DFT results

Compound; Space group; Case; Theory; Result
MgZn5S4Se2; P3m1; at 4 GPa; PET-OMat-S (machine-learned potential); average volume per atom 20.6 Å³ per atom
AgGa3AsPSe2; P1; -; HSE; "ρ 5.179 g/cm3; average nearest-neighbour interatomic distance 2.435 Å; length of lattice vector a 5.582 Å; b lattice parameter 8.837 Å; lattice parameter c 11.94 Å"
Ir4CoAl5; P4/mmm; +2.4% (001) biaxial strain; LDA; "electronic DOS in a window of about ±0.2 eV centered on the Fermi energy 0.297 states/eV per atom; maximum local spin moment 0.054 μ_B"
Ca2SeF2; P-3m1; -; GGA-PBEsol; "Hill-averaged shear modulus G_H 37.02 GPa; isotropic Young's modulus in the Voigt–Reuss–Hill (VRH) scheme 93.38 GPa; C11 100.8 GPa; C12 37.18 GPa; C13 47.40 GPa"